ordered Hf0.5Zr0.5O2 (Pc, no. 7), tantalum–aluminum complex (TaHf–AlZr), polar orthorhombic phase, Hf and Zr in alternate (001) planes, charge -1, spin 1/2, about C1 symmetry, nucleus: O with 2 Zr at 2.10 to 2.22 Å, 1 Ta at 2.16 Å and 1 Hf at 2.25 Å, 2.16 Å from the atom with the most spin; DD-PBE0 on HSE06 geometries; isotropic ¹⁷O hyperfine constant A_iso 0.26 MHz; A_dip(¹⁷O) (A∥ = A_iso + 2A_dip) -4.58 MHz; e²qQ/h for ¹⁷O -1.90 MHz; spin density integrated over the atom's Voronoi cell 0.042 electrons
β-Ga2O3 (C2/m), Fe on Ga's site next to Li on Ga's site, charge 0, spin 5/2, on the Ga site with 4 O at a mean 1.84 Å and the Ga site with 6 O at a mean 2.00 Å, about C1 symmetry, nucleus: O with 2 Ga at 1.85 to 1.97 Å and 1 Fe at 1.93 Å, 1.93 Å from the atom with the most spin; PBEsol on HSE06 geometries (remark: not a gapped ground state in this method); isotropic ¹⁷O hyperfine constant A_iso -10.6 MHz; A_dip(¹⁷O) (A∥ = A_iso + 2A_dip) -0.99 MHz; e²qQ/h for ¹⁷O 5.10 MHz; spin density integrated over the atom's Voronoi cell 0.123 electrons
m-HfO2, substitutional palladium on the hafnium site (PdHf), charge +1, spin 1/2, about C1 symmetry, nucleus: O with 1 Pd at 1.97 Å and 3 Hf at 2.16 to 2.30 Å, 3.97 Å from the atom with the most spin; r²SCAN on HSE06 geometries (remark: in a test radical the isotropic part was over 25% off the all-electron value); isotropic ¹⁷O hyperfine constant A_iso 2.86 MHz; A_dip(¹⁷O) (A∥ = A_iso + 2A_dip) 3.16 MHz
MgO (Fm-3m, no. 225), nitrogen–boron complex (NO–BMg), charge +1, spin 1/2, about Cs symmetry, nucleus: O with 1 B at 1.41 Å and 4 Mg at 2.16 to 2.25 Å, 2.44 Å from the atom with the most spin, mean of 2 alike; DD-PBE0 on HSE06 geometries (remark: this charge is never the stable one); isotropic ¹⁷O hyperfine constant A_iso -6.63 MHz; A_dip(¹⁷O) (A∥ = A_iso + 2A_dip) -6.47 MHz; e²qQ/h for ¹⁷O -4.14 MHz; spin density integrated over the atom's Voronoi cell 0.033 electrons
alpha-Al2O3, silicon–calcium complex (SiAl–CaAl), charge -1, spin 1/2, about C1 symmetry, nucleus: O with 1 Si at 1.72 Å and 3 Al at 1.90 to 2.06 Å, 1.72 Å from the atom with the most spin; r²SCAN on HSE06 geometries (remark: this charge is never the stable one; in a test radical the isotropic part was over 25% off the all-electron value); isotropic ¹⁷O hyperfine constant A_iso -75.5 MHz; A_dip(¹⁷O) (A∥ = A_iso + 2A_dip) -6.16 MHz
alpha-quartz SiO2 (P3221), interstitial Ir, charge +2, spin 1/2, about C1 symmetry, nucleus: O with 2 Si at 1.68 Å and 1 Ir at 2.01 Å, 2.01 Å from the atom with the most spin; DD-PBE0 on HSE06 geometries; isotropic ¹⁷O hyperfine constant A_iso -1.62 MHz; A_dip(¹⁷O) (A∥ = A_iso + 2A_dip) -1.95 MHz; e²qQ/h for ¹⁷O 6.65 MHz; spin density integrated over the atom's Voronoi cell 0.013 electrons
rutile SnO2, substitutional silver on the tin site (AgSn), charge 0, spin 1/2, about C2h symmetry, nucleus: O with 2 Sn at 2.02 Å and 1 Ag at 2.17 Å, 2.17 Å from the atom with the most spin, mean of 2 alike; DD-PBE0 on HSE06 geometries; isotropic ¹⁷O hyperfine constant A_iso -74.5 MHz; A_dip(¹⁷O) (A∥ = A_iso + 2A_dip) -38.4 MHz; e²qQ/h for ¹⁷O 7.90 MHz; spin density integrated over the atom's Voronoi cell 0.234 electrons
bixbyite In2O3 (Ia-3), Ag on In's site, charge -1, spin 1/2, on the In site with 6 O at a mean 2.19 Å, about C2 symmetry, nucleus: O with 1 Ag at 2.12 Å and 3 In at 2.15 to 2.20 Å, 2.12 Å from the atom with the most spin, mean of 2 alike; PBEsol on HSE06 geometries; isotropic ¹⁷O hyperfine constant A_iso -50.9 MHz; A_dip(¹⁷O) (A∥ = A_iso + 2A_dip) -21.7 MHz; spin density integrated over the atom's Voronoi cell 0.138 electrons
zircon-type HfSiO4, lanthanum–aluminum complex (LaHf–AlSi), charge -1, spin 1/2, about C1 symmetry, nucleus: O with 1 Si at 1.64 Å and 2 Hf at 2.14 to 2.28 Å, 2.37 Å from the atom with the most spin; r²SCAN on HSE06 geometries (remark: in a test radical the isotropic part was over 25% off the all-electron value); isotropic ¹⁷O hyperfine constant A_iso -38.5 MHz; A_dip(¹⁷O) (A∥ = A_iso + 2A_dip) -28.4 MHz
hexagonal La2O3 (P-3m1), N on O's site next to Si on La's site, charge +1, spin 1/2, on the O site with 6 La at a mean 2.73 Å, about Cs symmetry, nucleus: O with 4 La at 2.35 to 2.49 Å, 4.73 Å from the atom with the most spin; DD-PBE0 on HSE06 geometries (remark: this charge is never the stable one); isotropic ¹⁷O hyperfine constant A_iso -9.09 MHz; A_dip(¹⁷O) (A∥ = A_iso + 2A_dip) -3.17 MHz; e²qQ/h for ¹⁷O -0.75 MHz; spin density integrated over the atom's Voronoi cell 0.019 electrons
ZrSiO4 (I41/amd), Y on Zr's site next to interstitial H, charge -1, spin 1/2, about C1 symmetry, nucleus: O with 1 H at 0.98 Å, 1 Si at 1.68 Å, 1 Zr at 2.33 Å and 1 Y at 2.50 Å, 2.33 Å from the atom with the most spin; PBEsol on HSE06 geometries (remark: this charge is never the stable one); isotropic ¹⁷O hyperfine constant A_iso 4.81 MHz; A_dip(¹⁷O) (A∥ = A_iso + 2A_dip) -0.78 MHz; e²qQ/h for ¹⁷O -5.74 MHz; spin density integrated over the atom's Voronoi cell 0.019 electrons
monoclinic ZrO2 (P21/c), Cl on O's site next to Nb on Zr's site, charge +1, spin 1/2, on the O site with 3 Zr at a mean 2.09 Å, about C1 symmetry, nucleus: O with 1 Nb at 2.12 Å and 3 Zr at 2.18 to 2.43 Å, 2.12 Å from the atom with the most spin; HSE06; isotropic ¹⁷O hyperfine constant A_iso 0.77 MHz; A_dip(¹⁷O) (A∥ = A_iso + 2A_dip) -2.85 MHz; e²qQ/h for ¹⁷O 1.84 MHz; asymmetry of the EFG tensor 0.74; spin density integrated over the atom's Voronoi cell 0.019 electrons; p-orbital spin population in the atom's PAW sphere 0.002 electrons